When V_Zn[0] in ZnCuPt2 (space group R-3m, No. 166) (periodic cell with 36 atoms) is calculated with hybrid DFT (HSE06), the electronic density of states near the Fermi level (within about 0.4 eV) is 0.378 states/eV per atom.
When In6Y2La (space group P6/mmm, No. 191) is calculated with DFT (PBEsol) (remark: doubtful), the electronic density of states near the Fermi level (within about 0.2 eV) is 0.448 states/eV per atom.